Computed values

gas-phase DI channel e⁻ + CH2FCHF2 → 2e⁻ + CH2FCF2⁺ + H, parent molecule: 1,1,2-trifluoroethane by CCSD(T)//ωB97X-D3(BJ) -> thermodynamic threshold energy at 0 K 12.66 eV
(2×1)-reconstructed Si(100) surface with each dimer capped by one NH2 and one H and all NH2 on the same side of the row, band of the scissor of NH2 bonded to Si (3 modes per cell) at the reacting site after the step N-H* + MoO2Cl2 → N-MoO2Cl* + HCl, in-plane cell area of 1.2 nm² by rev-vdW-DF2 (remark: the product may have lower forms) -> harmonic band position averaged over modes with intensities as weights 1519 cm-1
CGaY3 (space group Pm-3m, cubic), r2SCAN-relaxed structure by r2SCAN + Boltzmann transport with a constant mean free path (remark: not checked against measurements; its Fermi surface is small, so slight doping could change this greatly) -> Δρ_⊥/ρ_0 (orbital, averaged over three axes, Bλ = 100 T·nm) 8.0 %, Δρ_⊥/ρ_0 (orbital, averaged over three axes, Bλ = 1000 T·nm) 230 %, three-axis-averaged longitudinal orbital magnetoresistance at Bλ = 100 T·nm 1.4 %, three-axis-averaged longitudinal orbital magnetoresistance at Bλ = 1000 T·nm 10 %
In substituting for one Mo atom at a depth of 3.0 Å in Mo(100) by rev-vdW-DF2 -> Δz of In from the topmost clean-surface atoms (positive outward) -3.04 angstrom, Δr(In) relative to the lattice site 0.01 angstrom, shortest In–Mo distance 2.78 angstrom, net charge on indium (Bader partitioning) -0.01 e, maximum host-atom displacement 0.12 angstrom